Formula & Symmetry & Method & Magnetic moment per atom [Bohr magnetons per atom] \\
\hline
La2NiN & Cmcm & DFT (r2SCAN) & 0.00 \\
rhombohedral Zr4N3 & R-3m, rhombohedral & DFT (r2SCAN) & 0.00 \\
GaN & - & DFT (r2SCAN) & 0.00 \\
rhombohedral Sc2SiI2 & R-3m, rhombohedral & r2SCAN+D4 & 0.00 \\